{"compound": "cubic MgO (110) slab model (rock salt, Fm-3m, 10 cation layers, no substrate)", "system": "2×2 surface unit cell, area 50 Å², H2O adsorbed on both sides, 1 on each", "method": "PBEsol on r2SCAN+rVV10 geometries", "remark": "not checked against measurements", "energy relative to the bulk rock salt (Fm-3m) phase and free H2O at 0 K [meV per cation]": 245.8}